DFT results

* rhombohedral PbLu15Ti16O56 (R-3m): r2SCAN formation energy from the elements -3.51 eV per atom
* ScHf3N4 (Cmmm): r2SCAN formation energy from the elements -2.01 eV per atom